Computed values

- α-cristobalite SiO2(101) with 4.9 single silanols per nm², band of the O-H stretch of OH bonded to Si (the higher in wavenumber of 2 such; 2 modes per cell) at the reacting site after the step Hf-O-H* + HfCl4 → Hf-O-HfCl3* + HCl (earlier: HfCl4 binds at O-H and loses Cl as HCl, then H2O replaces the grafted group's Cl with OH, releasing HCl (three times)), 1.6 nm² cell: r2SCAN+rVV10 (remark: such values missed their lab check in r2SCAN+rVV10; the product may have lower forms) harmonic wavenumber of the lowest mode in the band 3781 cm⁻¹, harmonic wave number of the uppermost mode in the band 3807 cm⁻¹, harmonic IR band position for out-of-plane polarization 3786 cm⁻¹, harmonic wavenumber for an electric field parallel to the surface 3795 cm⁻¹
- H-terminated Si(100)-(2×1) (one H per dimer atom), band of the bend of CH bonded to two C and Hf (the 5th highest in wavenumber of 6 such; 2 modes per cell) at the reacting site after the step Si-H* + HfCp(NMe2)3 → Si-Hf(C5H5)(NMe2)2* + HNMe2, lateral cell size 1.2 nm²: r2SCAN+rVV10 (remark: the product may have lower forms) harmonic wavenumber of the lowest mode in the band 903 cm⁻¹, harmonic wave number of the uppermost mode in the band 909 cm⁻¹